Simulation summary

Within r2SCAN+rVV10, amorphous Si40Al36La24 oxide (remark: a learned potential made the glass) is found to have a constant-volume specific heat (harmonic approximation, 500 K) of 0.686 kJ/(kg K) and a constant-volume specific heat (harmonic approximation, 600 K) of 0.721 kJ/(kg K).
non-crystalline 40.8B2O3·40TiO2·19.2Al2O3 was studied in r2SCAN+rVV10 (remark: a learned potential made the glass), where its mean Born effective charge of aluminum equals 2.98 e, its mean Born effective charge of boron equals 2.46 e, its mean Born effective charge of oxygen equals -1.87 e and its mean Born effective charge of titanium equals 4.31 e.